DFT results

| compound | space group | case | theory | heat of formation [eV atom⁻¹] |
|---|---|---|---|---|
| PbSrRu2O6 | Imm2 | - | SevenNet-0 (machine-learned potential) | -1.40 |
| Pb2MnNbO6 | P21/m | - | PBE+U | -2.15 |
| ordered Cd0.5Zn0.5Ga2O4 | F-43m | - | SevenNet-0 (machine-learned potential) | -1.73 |
| SnC | P63mc | P63mc starting geometry | DFT-r2SCAN | 0.69 |